DFT results

vdW-DF-C09 gives In₃PAs₂ (100) (Imm2, No. 44) (film thickness 6.4 Å) (remark: doubtful: it includes the strain energy of another functional's geometry) an E_surf of 0.7 J/m².
DFT-PBEsol predicts that Y₄N₃ (100) (I4/mmm, No. 139) (film thickness 4.9 Å) has an E_surf of 1.0 J/m².